Computed values

DFT-PBEsol run on tetragonal MgSc2RuC [P4/mmm], neutral Sc vacancy (V_Sc), 30-atom simulation cell finished: density of electronic states g(E) within roughly 0.4 eV on either side of the Fermi level = 0.459 states/eV per atom
r2SCAN+D3(BJ)+SOC run on monoclinic ZrNbSn2S8 [Pm], Ga incorporated on the Sn sublattice (Ga_Sn) (site 2 of 2), 1-in-8 replacement finished: density of electronic states g(E) within roughly 0.4 eV on either side of the Fermi level = 0.188 states/eV per atom
DFT (r2SCAN) run on rhombohedral Nb3Ti5C8 [R3m] finished: density of electronic states g(E) within roughly 0.4 eV on either side of the Fermi level = 0.253 states/eV per atom
DFT-PBEsol run on orthorhombic ordered Ga0.5Al1.5NSb [Cmm2] finished: density of electronic states g(E) within roughly 0.4 eV on either side of the Fermi level = 0.233 states/eV per atom
BEEF-vdW run on CsCl-type PdCu, Nb incorporated on the Pd sublattice (Nb_Pd), 1-in-16 replacement (remark: doubtful: the average over energy may be far from the value at the Fermi level itself, and can even change the other way) finished: density of electronic states g(E) within roughly 0.4 eV on either side of the Fermi level = 0.505 states/eV per atom
DFT (r2SCAN) run on orthorhombic Ca2Pt3AlSi4 [C222] finished: density of electronic states g(E) within roughly 0.4 eV on either side of the Fermi level = 0.331 states/eV per atom
hybrid DFT (HSE06) run on triclinic Sc6Ge2PS3 [P-1], Cl incorporated on the S sublattice (Cl_S) (site 2 of 2), 1-in-9 replacement finished: density of electronic states g(E) within roughly 0.4 eV on either side of the Fermi level = 0.214 states/eV per atom
DFT-PBEsol run on Ti3InO [Cmcm] finished: density of electronic states g(E) within roughly 0.4 eV on either side of the Fermi level = 0.653 states/eV per atom
DFT (r2SCAN) run on Fe2ZnAl [I-4m2], Ag substituting for Zn, 1 in 9 finished: density of electronic states g(E) within roughly 0.4 eV on either side of the Fermi level = 0.521 states/eV per atom, spin polarization near the Fermi level = -44.90 %, total spin magnetic moment of the cell = 45.33 Bohr magnetons, largest atomic spin magnetic moment = 2.724 Bohr magnetons
DFT-PBEsol run on tetragonal Ti2Pt9In [P4/mmm], neutral Pt vacancy (V_Pt) (site 2 of 4), 24-atom simulation cell finished: density of electronic states g(E) within roughly 0.4 eV on either side of the Fermi level = 0.405 states/eV per atom
DFT (r2SCAN) run on orthorhombic SrMgCu10 [Pmmm], Ag incorporated on the Cu sublattice (Ag_Cu) (site 4 of 5), 1-in-40 replacement finished: density of electronic states g(E) within roughly 0.4 eV on either side of the Fermi level = 0.337 states/eV per atom
DFT-PBEsol run on monoclinic Y3Sc2SiTe5 [C2/m] finished: density of electronic states g(E) within roughly 0.4 eV on either side of the Fermi level = 0.287 states/eV per atom, energy of mixing ΔE_mix (reference states: Sc5SiTe5 and Y5SiTe5, both in space group C2/m) = 17.10 meV per atom
r2SCAN+SOC run on cubic Nb6RuIn [Pm-3], Ir incorporated on the Ru sublattice (Ir_Ru), 1-in-4 replacement finished: density of electronic states g(E) within roughly 0.4 eV on either side of the Fermi level = 0.758 states/eV per atom
DFT (r2SCAN) run on Ca2AgCu3Sn4 [C222], Y substituting for Ca, 1 in 6 (remark: doubtful) finished: density of electronic states g(E) within roughly 0.4 eV on either side of the Fermi level = 0.351 states/eV per atom
hybrid DFT (HSE06) run on rhombohedral Zr4C3P [R-3m] finished: density of electronic states g(E) within roughly 0.4 eV on either side of the Fermi level = 0.135 states/eV per atom
DFT-PBEsol run on tetragonal La2Au4GaSi3 [P-4m2], neutral La antisite on the Au site (La_Au) (site 1 of 3), 30-atom simulation cell finished: density of electronic states g(E) within roughly 0.4 eV on either side of the Fermi level = 0.379 states/eV per atom